{"compound": "Ta2NbMo8", "space_group": "C2/m, monoclinic", "method": "PBEsol", "remark": "without LO-TO splitting", "highest Γ-point phonon frequency [cm-1]": 263}
{"compound": "BaPt4Al4", "space_group": "I4/m, tetragonal", "method": "PET-MAD-S 1.6 (machine-learned potential)", "remark": "without LO-TO splitting", "highest Γ-point phonon frequency [cm-1]": 379}
{"compound": "Nb6Ru7", "space_group": "R-3m", "method": "SevenNet-l3i5 (machine-learned potential)", "remark": "without LO-TO splitting", "highest Γ-point phonon frequency [cm-1]": 244}
{"compound": "Sc3HfCu2", "space_group": "P4mm, tetragonal", "method": "r2SCAN", "remark": "without LO-TO splitting", "highest Γ-point phonon frequency [cm-1]": 215}
{"compound": "InAlSe3", "space_group": "R3m", "method": "PET-OMAD-S+D3(BJ) (machine-learned potential)", "remark": "without LO-TO splitting", "highest Γ-point phonon frequency [cm-1]": 416}
{"compound": "Mn2CoZn", "space_group": "F-43m, cubic", "method": "PBEsol", "remark": "doubtful; without LO-TO splitting", "highest Γ-point phonon frequency [cm-1]": 277}
{"compound": "LaTlSeTe", "space_group": "R3m, rhombohedral", "method": "PET-MAD-S 1.6 (machine-learned potential)", "remark": "without LO-TO splitting", "highest Γ-point phonon frequency [cm-1]": 135}
{"compound": "LaY2In3", "space_group": "P4/mmm, tetragonal", "method": "PBEsol", "remark": "without LO-TO splitting", "highest Γ-point phonon frequency [cm-1]": 150}
{"compound": "Ag2Cu7", "space_group": "C2/m, monoclinic", "method": "MACE-MPA-0 (machine-learned potential)", "remark": "without LO-TO splitting", "highest Γ-point phonon frequency [cm-1]": 230}
{"compound": "Mg2Rh2Al", "space_group": "P4/mbm, tetragonal", "method": "PBEsol", "remark": "without LO-TO splitting", "highest Γ-point phonon frequency [cm-1]": 379}
{"compound": "Ni2Au3CuSn6", "space_group": "P-31m, trigonal", "method": "PBEsol", "remark": "without LO-TO splitting", "highest Γ-point phonon frequency [cm-1]": 235}
{"compound": "CuSbS", "space_group": "Pnma", "method": "PBEsol", "remark": "without LO-TO splitting", "highest Γ-point phonon frequency [cm-1]": 328}
{"compound": "Cd2SnSiAs4", "space_group": "I-4, tetragonal", "method": "PBEsol", "remark": "without LO-TO splitting", "highest Γ-point phonon frequency [cm-1]": 369}
{"compound": "Ta4WC5", "space_group": "C2/m, monoclinic", "method": "PBEsol", "remark": "without LO-TO splitting", "highest Γ-point phonon frequency [cm-1]": 678}
{"compound": "Mo2Ru3Ni", "space_group": "P3m1, trigonal", "method": "PBEsol", "remark": "without LO-TO splitting", "highest Γ-point phonon frequency [cm-1]": 257}
{"compound": "CdHg2SeTe2", "space_group": "Cmc2_1, orthorhombic", "method": "PBEsol", "remark": "without LO-TO splitting", "highest Γ-point phonon frequency [cm-1]": 181}
{"compound": "HfTiPdCu", "space_group": "P4mm, tetragonal", "method": "PET-OMat-S (machine-learned potential)", "remark": "without LO-TO splitting", "highest Γ-point phonon frequency [cm-1]": 253}
{"compound": "Mg6InBi5", "space_group": "P-1", "method": "PBEsol", "remark": "without LO-TO splitting", "highest Γ-point phonon frequency [cm-1]": 237}
{"compound": "LaHfSbO6", "space_group": "P312, trigonal", "method": "PBEsol", "remark": "without LO-TO splitting", "highest Γ-point phonon frequency [cm-1]": 650}
{"compound": "Ti6WIr5", "space_group": "Cmmm, orthorhombic", "method": "PET-OMat-S (machine-learned potential)", "remark": "without LO-TO splitting", "highest Γ-point phonon frequency [cm-1]": 321}
{"compound": "In2AlNP2", "space_group": "Imm2, orthorhombic", "method": "MACE-MPA-0 (machine-learned potential)", "remark": "without LO-TO splitting", "highest Γ-point phonon frequency [cm-1]": 449}
{"compound": "ZrSnSe4", "space_group": "Cmc21", "method": "PET-MAD-S 1.6+D3(BJ) (machine-learned potential)", "remark": "without LO-TO splitting", "highest Γ-point phonon frequency [cm-1]": 306}
{"compound": "SrPtAl2", "space_group": "R-3m, rhombohedral", "method": "MACE-MPA-0 (machine-learned potential)", "remark": "without LO-TO splitting", "highest Γ-point phonon frequency [cm-1]": 334}
{"compound": "RhAg2F8", "space_group": "C2/m, monoclinic", "method": "SevenNet-0 (machine-learned potential)", "remark": "without LO-TO splitting", "highest Γ-point phonon frequency [cm-1]": 571}